formula, symmetry, system, functional, remark, E_surf [J/m2], measured
NiCu2(111) surface, "Fm-3m, No. 225", 12.7 Å thick film, GGA-PBE, -, 1.04, -
tetragonal barium peroxide(110) surface, -, 10.7 Å thick film, GGA-PBEsol, -, 0.44, -
columbite titanium dioxide(001) surface, -, 7.3 Å thick film, GGA-PBEsol, -, 1.33, "TiO2 (rutile, P42/mnm): mean surface energy 2.2 J/m² (calorimetry)"
SrSO3 (strontium sulfite), "P21/m, No. 11", "(010) facet, 13.1 Å thick film", MACE-MPA-0 (machine-learned potential), -, 0.52, -
NbAl12(001) surface, "Im-3, No. 204", 3.8 Å thick film, optB88-vdW, doubtful: it includes the strain energy of another functional's geometry, 1.13, -
GeBi2Se2Te2(10-11) surface, "R-3m, No. 166", 3.6 Å thick film, GGA-PBEsol, -, 0.39, -
ordered W0.5Mo0.5N(11-20) surface, "P3m1, No. 156", 7.3 Å thick film, GGA-PBEsol, -, 1.59, -
RhNiAs(100) surface, "P4/nmm, No. 129", 3.6 Å thick film, r²SCAN, doubtful: it includes the strain energy of another functional's geometry, 1.52, -
CoCuAl, F-43m, "(110) surface, 7.7 Å film", optB86b-vdW, doubtful: it includes the strain energy of another functional's geometry, 1.00, -
MoSi2-type CuZr2(001) surface, -, 16.6 Å thick film, r²SCAN, -, 2.30, -
chalcopyrite zinc silicon arsenide(110) surface, "I-42d, No. 122", 7.9 Å thick film, GGA-PBEsol, -, 0.75, -
In2AlPSb2(11-20) surface, "P3m1, No. 156", 6.5 Å thick film, GGA-PBEsol, -, 0.43, -